First-principles data

Q: What does PBE0-D3(BJ) give for gaseous Mn(Me-amd)2 (Me-amd: N,N'-dimethylacetamidinato)?
A: The shortest Mn-N distance (centre to ligand) is 2.104 Å, the longest Mn-N distance (centre to ligand) is 2.109 Å, the intrinsic atomic orbital charge on the central Mn is 1.29 e and the Bader charge on the central Mn is 1.41 e.

Q: What does ωB97X-D3(BJ) give for gaseous Mn(iPr-amd) (name: (N,N'-diisopropylacetamidinato)manganese)?
A: The shortest Mn-N distance (center to ligand) is 2.119 Å, the longest Mn-N distance (center to ligand) is 2.124 Å and the N-Mn-N angle is 63 degrees.